First-principles data

We ran DFT (r2SCAN) on amorphous Hf59Ta36Zr5 oxide (remark: a learned potential made the glass) and found that its static relative permittivity is 18.7.

We ran DFT (r2SCAN) on a-ITO (In:Sn = 88:12) (remark: a learned potential made the glass) and found that its static relative permittivity is 16.0.

We ran DFT (r2SCAN) on amorphous Hf77Al23 oxynitride with 17% N (remark: a learned potential made the glass) and found that its static relative permittivity is 19.4.

When amorphous silicon germanium aluminum oxide (Si0.38Ge0.34Al0.28O1.86) is calculated with DFT (r2SCAN) (remark: a learned potential made the glass), the static relative permittivity is 5.05.